Computed values

We ran harmonic transition-state theory on r2SCAN+rVV10//rev-vdW-DF2 on O elimination from cyclo[C(CH2CH3)(O)CHCHCHCH]* to give (EtCp)* + O* on Ir(211) (remark: the same calculation in rev-vdW-DF2 missed its lab check on barriers) and found that its log10 of the forward rate constant in s⁻¹ (200 °C) is 2.0, its log10 of the forward rate constant in s⁻¹ (300 °C) is 3.9, its log10 of the forward rate constant in s⁻¹ (400 °C) is 5.2 and its log10 of the backward rate constant in s⁻¹ (300 °C, per site at unit coverages) is -5.8.